First-principles data

compound  case  functional  remark  Ea,app along the proposed path (gas-phase reactant as reference) [eV]
SiH4* dissociation to SiH3* and H* on N(CH3)2-precovered (3.7 nm⁻²), Si-terminated C54-TiSi2(111)  1.36 nm² cell  r2SCAN+rVV10//rev-vdW-DF2  the same calculation in rev-vdW-DF2 missed its lab check on clean surfaces' barriers; the barrier may be far too high, as the top wasn't joined to the reactant; any barrier to entering the layer is left out; no saddle, as the path falls straight to the products  0.17
dissociation of adsorbed SiH4 into adsorbed SiH3 and H on Cl-precovered Rh(211) (5.6 Cl atoms per nm²)  1.07 nm² cell  RPBE//rev-vdW-DF2  any barrier to entering the layer is left out; no saddle, as the path falls straight to the products  0.45